{"compound": "NbAs (niobium arsenide)", "space_group": "I4_1md", "system": "freestanding 0.68 nm thick membrane with (112) surface orientation, made, thickness: 6 atomic layers, termination: asymmetric (Nb on top), adsorbate: O (ordered, top side only), coverage: 3.2 atoms/nm²", "method": "r2SCAN", "remark": "magnetic here, unlike the bulk, perhaps spuriously", "relaxed interlayer spacing (layers 1 and 2 from the top) [Å]": 0.275, "relaxed interlayer spacing (layers 2 and 3 from the top) [Å]": 1.998, "relaxed interlayer spacing (layers 3 and 4 from the top) [Å]": 0.326}
{"compound": "HfN (hafnium nitride)", "space_group": "Fm-3m", "system": "freestanding 0.64 nm thick membrane with (110) surface orientation, made, thickness of 4 atomic planes", "method": "r2SCAN", "remark": "magnetic here, unlike the bulk, perhaps spuriously", "relaxed interlayer spacing (layers 1 and 2 from the top) [Å]": 1.471, "relaxed interlayer spacing (layers 2 and 3 from the top) [Å]": 1.702, "relaxed interlayer spacing (layers 3 and 4 from the top) [Å]": 1.471}